We ran r2SCAN+D3(BJ) on C6H6N4O2 (space group P-1, #2) (under biaxial strain of -1% in the (100) plane) (remark: doubtful) and found that its electron effective mass is 2.89 electron masses.
We ran rMGGAC on Ge2N2O (space group Cmc21, #36) and found that its electron effective mass is 0.33 electron masses.
When Pb5SnTe6 (space group C2/m) is calculated with GLLB-SC (remark: doubtful), the electron effective mass is 0.15 electron masses.
We ran HSE06+D3 on Ge2H8N2 (space group P21/c, #14) and found that its electron effective mass is 0.64 electron masses.